Computed values

La4In3 [No. 148]
functional: r²SCAN+SOC
DOS within ~0.4 eV of E_F: 0.937 states/eV per atom

Bi5Se8 [No. 216]
functional: r²SCAN
DOS within ~0.4 eV of E_F: 0.346 states/eV per atom

(110) ZrWO4 surface [No. 141], d_slab = 5.2 Å
functional: PET-OMAD-S (machine-learned potential)
E_surf: 1.44 J/m^2

SrPd2SiAs [No. 107], neutral Pd interstitial, 25 atoms per supercell, pure elements as reference
functional: HSE
remark: doubtful: it includes the strain energy of another functional's geometry
formation enthalpy: 1.29 eV

CuAl7 [No. 123], Cu-site Co, 1 of 4 replaced
functional: r²SCAN+rVV10
DOS within ~0.4 eV of E_F: 0.356 states/eV per atom

(100) Rb2AgAuH6 surface [No. 139], d_slab = 8.7 Å
functional: HSE
E_surf: 0.14 J/m^2

(001) PdNi2Sn4 surface [No. 12], d_slab = 5.1 Å
functional: SG4
remark: doubtful: it includes the strain energy of another functional's geometry
E_surf: 1.14 J/m^2

ordered PbS0.2Te0.8 [No. 12], neutral Cu in an interstitial position, 30-atom host supercell
functional: r²SCAN
largest displacement of a host atom: 0.283 Å

(010) Ag2HgSiSeTe3 surface [No. 8], d_slab = 13.1 Å
functional: HSE
E_surf: 0.27 J/m^2

Rb2TiF5 [No. 123], F-site O (2-fold site), 1 of 20 replaced
functional: SevenNet-l3i5 (machine-learned potential)
ΔE_sub: -0.38 eV

CrRhAs [No. 157], Cr-site Mo, 1 of 9 replaced
functional: r²SCAN
remark: not the ground state
unit-cell edge length a: 6.453 Å
length of lattice vector c: 3.756 Å
mean distance between the dopant and its 11 nearest neighbours: 2.841 Å
change in cell volume per atom: -0.165 %

(010) ordered Hg0.5Zn0.5S surface [No. 33], d_slab = 11.9 Å
functional: HSE12s
calculated direct band gap: 2.418 eV